Simulation summary

amorphous Ga-Zn oxide (Ga:Zn = 1:2), Ga atom (bonded to 4 O; 3.85 Å from the defect) at an O vacancy holding two H (charge 0; as two H on metals; the missing O was bonded to 1 Ga and 3 Zn; nearest metals Zn at 1.6 Å, Ga at 1.9 Å, Zn at 1.9 Å, Zn at 3.0 Å and Zn at 3.2 Å)
functional: HSE06 on r2SCAN geometries
remark: such values missed their lab check; a learned potential made the glass
quadrupole coupling C_Q of ⁷¹Ga: 13.2 MHz

cubic Sc2O3 in Ia-3, vacancy of Sc next to interstitial H, in its lowest form at each charge
functional: DFT-r2SCAN
remark: not checked against measurements
transition level above valence band (0/-2): 0.66 eV
pressure coefficient of the transition level's height above the valence band (0/-2): 1 meV/GPa
pressure coefficient of the transition level's depth below the conduction band (0/-2): 7 meV/GPa

amorphous HfO2 with 6.7 OH per nm², reaction O-H* + MoO2Cl2 → O-MoO2Cl* + HCl at a full inhibitor layer of butanethiol (bound by BuSH + OH* → C4H9S* + H2O; 3.3 per nm²), less one molecule per cell,, 1.19 nm² cell
functional: HSE06-D3(BJ)//r2SCAN+rVV10
remark: not checked against measurements; one patch of a glass that a learned potential made
transition-state energy (relative to the separated reactants): -0.83 eV
activation barrier (from the adsorbed state): 0.52 eV
shift of the transition-state energy by the inhibitor (inhibited less uninhibited surface, each at its best site): 0.33 eV
reaction energy (from the separated reactants to the adsorbed products): -1.04 eV
reaction energy (from the separated reactants to the separated products): -0.60 eV

adsorbed SiHBr2 on Si-terminated Mo3Si(110)
functional: rev-vdW-DF2
shortest bond from adsorbate Br to surface Mo: 2.89 Å
shortest bond from adsorbate Si to surface Mo: 2.46 Å
shortest bond from adsorbate Si to surface Si: 2.90 Å
Br-Si bond length within the adsorbate: 2.43 Å
Si-H bond length within the adsorbate: 1.50 Å